Computed values

Sc4Rh2AuCu [R-3m], Ni dopant on a Cu site, site fraction 1/4
functional: DFT-PBEsol
ΔE_sub: -0.38 eV